Compound & Space group & Theory & E$_{form}$ [eV/atom] \\
\hline
SnB$_6$ & P-3m1 & r²SCAN & 0.10 \\